First-principles data

Formula & System & Theory & d$_{min}$(Ce–O_ligand) [Å] & d$_{max}$(Ce–O_L) [Å] & Shortest Ce–OH2 bond length [Å] & max. cerium–water bond length r(Ce–O$_{w}$) [Å] \\
\hline
[Ce(SO$_{3}$)(H$_{2}$O)$_{7}$]⁺(aq) & capped square antiprismatic, doublet, ligand bound by 2 O; ligand, in any protonation state: sulfite & B3LYP-D4/C-PCM with no outer waters & 2.461 & 2.592 & 2.601 & 2.661 \\